Calculated properties

ordered W0.5Mo0.5 (Cmmm), +0.5% [001] uniaxial strain by MACE-MPA-0 (machine-learned potential) -> lowest zone-center optical phonon frequency (negative if imaginary) 153.1 cm-1